According to PBE0-D3(BJ)//ωB97X-D3(BJ), the entrance-channel complex for gas-phase formation of SiH2ClSiHCl2 from SiHCl3 and SiH2 by insertion (total electron spin 0) (remark: not checked against measurements) has a relative enthalpy at 298 K (vs. separated reactants) of -39.3 kJ mol⁻¹.